Calculated properties

According to r2SCAN, the (001) surface plane of Ho$_{2}$Ni$_{2}$In intermetallic (Cmmm) (outermost layer a half-occupied layer of Ho, subsurface Ni$_{2}$In) has a surface relaxation Δz of the outer Ho atoms (relative to the slab center, outward positive) of -0.19 Å.
At the r2SCAN level, the (011) surface plane of GdFeO3-type BiRhO$_{3}$ (outermost layer a half-occupied layer of Rh, subsurface O and Bi) shows a surface relaxation Δz of the outer Rh atoms (relative to the slab center, outward positive) of -0.68 Å.